crystal	space group	theory	remark	result
K2PbMoWO8	R3m, No. 160	PET-MAD-S 1.6 (machine-learned potential)	-	highest Γ-point phonon frequency of the simulation cell 934.3 cm^-1; energy relative to the composition-weighted average of K2PbMo2O8 and K2PbW2O8 in their R-3m forms 0.003 meV/atom
Cs2K4I5Br	Amm2, No. 38	PET-OMat-S (machine-learned potential)	-	highest Γ-point phonon frequency of the simulation cell 106.2 cm^-1; energy relative to the composition-weighted average of CsK2Br3 and CsK2I3 in their I4/mmm forms 7.954 meV/atom
K2Ge2F4ICl	Pm, No. 6	DFT-PBEsol	-	highest Γ-point phonon frequency of the simulation cell 524.9 cm^-1; energy relative to the composition-weighted average of KGeF2Cl and KGeF2I in their P21/m forms 14.52 meV/atom
La4RuCu2Au	Pmm2, No. 25	PET-OMAD-S (machine-learned potential)	-	highest Γ-point phonon frequency of the simulation cell 165.5 cm^-1; energy relative to the composition-weighted average of La4RuCu3 and La4RuAu3 in their Pmm2 forms 17.09 meV/atom
Pb8Te7Se	Fmm2	GFN1-xTB (tight binding)	-	highest Γ-point phonon frequency of the simulation cell 165.5 cm^-1; energy relative to the composition-weighted average of PbTe and PbSe in their Cmcm forms -0.301 meV/atom
KLiTa2O6	R3, No. 146	DFT-PBEsol	-	highest Γ-point phonon frequency of the simulation cell 937.0 cm^-1
Ta2W4Ga5B3	C2, No. 5	PET-OMAD-S (machine-learned potential)	-	highest Γ-point phonon frequency of the simulation cell 835.8 cm^-1
Cs2ThI4Br2	I4/mmm	PET-OMat-S (machine-learned potential)	-	highest Γ-point phonon frequency of the simulation cell 188.0 cm^-1
LuScV3O8	Cm, No. 8	SevenNet-0 (machine-learned potential)	-	highest Γ-point phonon frequency of the simulation cell 612.2 cm^-1
Pd2Cu9Au3	I4/mmm, No. 139	EAM (force field)	-	highest Γ-point phonon frequency of the simulation cell 241.5 cm^-1; energy relative to the composition-weighted average of PdAu6 and PdCu6 in their P4/mmm forms -49.34 meV/atom
CsK3Te2Cl8I4	P-4m2, No. 115	SevenNet-l3i5 (machine-learned potential)	-	highest Γ-point phonon frequency of the simulation cell 247.4 cm^-1
ZrPtPd4	F-43m, No. 216	DFT-HSE06	-	highest Γ-point phonon frequency of the simulation cell 351.4 cm^-1; VRH Poisson's ratio 0.346; longitudinal sound velocity vl (polycrystalline) 4.775 km/s; polycrystalline transverse sound velocity 2.317 km/s; elastic Debye temperature θD 307.1 K
Mn2Fe3Ge3	R-3m, No. 166	DFT-r2SCAN	doubtful	highest Γ-point phonon frequency of the simulation cell 282.5 cm^-1; orbital moment m_orb of the most strongly magnetic element 0.020 μB; energy relative to the composition-weighted average of Mn5Ge3 and Fe5Ge3 in their Im-3m forms 23.62 meV/atom
CaLa2YIn8	R3m	MACE-MPA-0 (machine-learned potential)	-	highest Γ-point phonon frequency of the simulation cell 180.2 cm^-1; energy relative to the composition-weighted average of CaY3In8 and CaLa3In8 in their R3m forms 2.849 meV/atom
Cs4HF2Br	Pmmm, No. 47	PET-MAD-S 1.6 (machine-learned potential)	-	highest Γ-point phonon frequency of the simulation cell 648.7 cm^-1
SrCa3Zr4O12	P-42m	rigid-ion Morse (force field)	-	highest Γ-point phonon frequency of the simulation cell 965.3 cm^-1
HgZn4Se2S2Te	Pm, No. 6	PET-OMat-S+D3(BJ) (machine-learned potential)	-	highest Γ-point phonon frequency of the simulation cell 309.9 cm^-1; energy relative to the composition-weighted average of HgZn4Se4Te and HgZn4S4Te in their R3m forms 5.705 meV/atom
SnPb5S3Se3	Cm	PET-OMat-S (machine-learned potential)	-	highest Γ-point phonon frequency of the simulation cell 198.5 cm^-1
Be6NiO8	Fm-3m, No. 225	HSE12	-	highest Γ-point phonon frequency of the simulation cell 945.6 cm^-1; VRH Poisson's ratio 0.246; longitudinal sound velocity vl (polycrystalline) 10.23 km/s; polycrystalline transverse sound velocity 5.940 km/s; elastic Debye temperature θD 1050 K
Au2Ag4In3Sn	Amm2, No. 38	PET-OMat-S (machine-learned potential)	-	highest Γ-point phonon frequency of the simulation cell 147.8 cm^-1
Li4BaSrO4	C2/m, No. 12	DFT-PBEsol	-	highest Γ-point phonon frequency of the simulation cell 562.8 cm^-1
CaMgW2O8	I-4, No. 82	MACE-MPA-0 (machine-learned potential)	-	highest Γ-point phonon frequency of the simulation cell 850.7 cm^-1
WSiO4	I41md, No. 109	PET-OMAD-S (machine-learned potential)	-	highest Γ-point phonon frequency of the simulation cell 885.2 cm^-1
PbAl2S4	P4/nbm, No. 125	PET-MAD-S 1.6 (machine-learned potential)	-	highest Γ-point phonon frequency of the simulation cell 511.6 cm^-1
NbPt3S8	P-3m1, No. 164	HSE06+D3(BJ)	-	highest Γ-point phonon frequency of the simulation cell 368.1 cm^-1
Ti3VO8	C222	CHGNet 0.3.0 (machine-learned potential)	-	highest Γ-point phonon frequency of the simulation cell 702.0 cm^-1; energy relative to the composition-weighted average of TiO2 and VO2 in their I41/amd forms -1.673 meV/atom
magnesium gallate	R3m, No. 160	DFT-r2SCAN	-	highest Γ-point phonon frequency of the simulation cell 720.6 cm^-1
Ba2Sr3Ta4O15	P3m1, No. 156	SevenNet-l3i5 (machine-learned potential)	-	highest Γ-point phonon frequency of the simulation cell 846.2 cm^-1
YPo	Fm-3m	PET-MAD-S 1.6 (machine-learned potential)	-	highest Γ-point phonon frequency of the simulation cell 139.4 cm^-1
Ga2SiO5	Cmcm, No. 63	DFT-r2SCAN	-	highest Γ-point phonon frequency of the simulation cell 932.1 cm^-1
Ti4Ni3Ag5Al4	P-43m	EAM (force field)	-	highest Γ-point phonon frequency of the simulation cell 263.1 cm^-1; energy relative to the composition-weighted average of TiAg2Al and TiNi2Al in their Fm-3m forms 50.27 meV/atom
LaAlNb2O8	P2	SevenNet-l3i5+D3(BJ) (machine-learned potential)	-	highest Γ-point phonon frequency of the simulation cell 786.1 cm^-1